Simulation summary

Crystal & Symmetry & Theory & Remark & ΔH$_{f}$ [eV atom⁻¹] \\
\hline
Pd$_{10}$ZnHg & No. 12 & rev-vdW-DF2 & doubtful: it includes the strain energy of another functional's geometry & -0.2 \\
OsAlO4 & P21/c & HSE06 hybrid DFT & doubtful & -1.8 \\
SrPdAl3 & I4mm & AM05 & - & -0.5 \\
BaMnPF & No. 129 & HSE06 hybrid DFT & - & -2.1 \\
Mg$_{3}$Mn$_{2}$HgTe$_{6}$ & No. 156 & DFT (PBEsol) & not the ground state & -0.4 \\
Cd2Sn2As2BiSb & C2 & r²SCAN+SOC & - & -0.1 \\
Bi4Sb2S3 & P-3m1 & DFT-LDA & doubtful: it includes the strain energy of another functional's geometry & -0.2 \\
Ba$_{8}$SbP$_{3}$ & No. 38 & TM & doubtful: it includes the strain energy of another functional's geometry & -0.8 \\